rutile germanium dioxide, Rh<sub>Ge</sub>, charge 0, spin 1/2, about D2h symmetry, nucleus: Rh with 6 O at 1.93 to 1.95 Å, part of the defect and with the most spin; r2SCAN on HSE06 geometries (remark: transition-metal guests' couplings missed their lab check; the orbital term is left out, and may be large); A<sub>iso</sub>(¹⁰³Rh) 40.4 MHz; anisotropic ¹⁰³Rh hyperfine constant b (A∥ = a + 2b) 19.8 MHz